{"formula": "Ag₂CdGeO₄", "sg": "I-4, no. 82", "xc": "r²SCAN + SOC", "remark": "The undoped crystal's own electrons and holes change the coefficient by 10 μV/K or more up to 10²⁰ per cm³ at 300 K, up to 10²⁰ at 600 K and up to 10²¹ at 900 K, and the second set's often at heavier doping and lower temperature too. Those values, of which some even have their sign reversed, hang on the overlap, and on giving electrons and holes the same relaxation time. r2SCAN can close a real gap. HSE06 gives these bands a gap of 0.83 eV", "undoped Seebeck coefficient (300 K) [μV/K]": -19, "undoped Seebeck coefficient (600 K) [μV/K]": -40, "undoped Seebeck coefficient (900 K) [μV/K]": -57}